When orthorhombic ZrSi₂C₃ [#25] is calculated with HSE06 hybrid DFT, the theoretical VBM–CBM gap is 0.9 eV.